DFT results

PET-OMAD-S (machine-learned potential) predicts that the neutral hydrogen interstitial in tetragonal Ni5InTe (P4/mmm, #123) (28-atom cell, chemical potentials of the pure elements) has an energy of formation of -0.20 eV.